DFT-r2SCAN gives the (100) facet of Sn<sub>2</sub>GeSiO<sub>8</sub> in Imm2, no. 44 (9.7-Å-thick slab) a calculated band gap of 1.9 eV.